compound; symmetry; case; functional; remark; result; measured
Na2TiO3; C2/m; -; hybrid DFT (HSE06); -; volume per atom 11 Å³/atom; -
Ba2ZnSe3; Pnma; -; DFT (r2SCAN); -; volume per atom 30 Å³/atom; -
macedonite (PbTiO3); -; -; r²SCAN, static, by perturbation theory; -; "powder average of the second-order non-linear coefficient d at zero frequency 19.97 pm/V; max. static d_eff (all polarizations parallel) 23.53 pm/V"; -
KNa2B3O6; C2; element: Na; a learned potential, harmonic, on a structure that the potential relaxed and DFT didn't; -; "lowest zone-center optical phonon frequency (MLIP, imaginary shown as negative) -53 cm^-1; highest Γ-point phonon frequency without LO-TO splitting (machine-learning potential) 1589 cm^-1; phonon ω_min over cell-doubling q (ML potential, < 0 if imaginary) 12 cm^-1; imaginary soft-mode frequency from an ML potential (most negative value, 0 if none) -53 cm^-1; upper limit of the phonon spectrum predicted by an ML potential 1589 cm^-1"; -
CuBr; P4/nmm; -; DFT (r2SCAN); -; net spin moment 0.0 μ_B/atom; -
PbSi2O6; C2; -; DFT (r2SCAN); -; "high-frequency relative permittivity 3.17; min ω_opt(Γ) 117 cm^-1; wavenumber of the highest vibrational mode at the Brillouin zone center with TO–LO splitting 1145 cm^-1"; -
YSe; R3m; -; DFT (r2SCAN); -; 300 K resistivity of 8-nm-wide square nanowires calculated with the r²SCAN functional 99.5 μΩ cm; -
HgAu2I4; C222; -; r²SCAN+rVV10, averaged at 300 K; -; mean hole effective mass mh* 0.55 m0; -
IrSn; P-62m; -; DFT (r2SCAN); -; bulk resistivity at room temperature 6 μΩ cm; -
I-AuBr; -; -; r²SCAN+D4, averaged at 300 K; -; mean hole effective mass mh* 0.74 m0; -
AsBr5Cl4; I-4; -; rev-vdW-DF2; -; formation energy from the elements -0.2 eV/atom; -
Tl4InBrCl4; R-3m; -; G0W0 with spin-orbit coupling; -; calculated band-gap energy 2.8 eV; -
montroydite (HgO); Pnma; -; DFT-PBEsol; -; formation energy from the elements -0.4 eV/atom; formation enthalpy -91 kJ/mol (red, orthorhombic)
Te2Se; C2; -; rev-vdW-DF2; -; net spin moment 0.0 μ_B/atom; -
Si7AsH7; Pm; -; hybrid DFT (HSE06); -; calculated min. direct gap 2.19 eV; -
ZnGa2Se4; P21/m; -; r²SCAN+rVV10; -; net spin moment 0.0 μ_B/atom; -
RaPdCd; P-62m; -; DFT-PBEsol; -; "logarithmic average phonon frequency ω_log 5.7 meV; twice the first moment of the Eliashberg function α²F(ω) 20 meV²"; -
K3Ba3SbP2; P-62m; -; hybrid DFT (HSE06); -; calculated band-gap energy 1.2 eV; -
elpasolite Cs2NaCeCl6; -; -; DFT (LDA); -; "absorption length at 30.4 nm (TDDFT) 106.0 nm; absorption length at 58.4 nm (TDDFT) 13.7 nm; TDDFT reflectance at 30.4 nm 0.34 %; TDDFT reflectance at 58.4 nm 4.8 %; optical penetration depth at 30.4 nm divided by that at 58.4 nm 7.7"; -
Be2ThB2O7; Pmn21; -; DFT-PBEsol; without LO-TO splitting; highest phonon wavenumber at q = 0 (without LO–TO splitting) 1158 cm^-1; -
YHBr; R-3m; wavelength: 633, thickness: 10; DFT-PBE; -; "solar-weighted absorptance of a planar surface 71 %; visible light transmittance of a 10 nm thick film 52 %; spectral bandwidth of optical hyperbolicity 0.22 eV"; -
3R-Ta2CS2; -; -; r²SCAN+rVV10; -; formation energy from the elements -1.0 eV/atom; -
LiCdInO3; Imm2; -; DFT (r2SCAN); -; net spin moment 0.0 μ_B/atom; -
Na2MgSnTe4; I-42m; -; hybrid DFT (HSE06); -; calculated band-gap energy 1.3 eV; -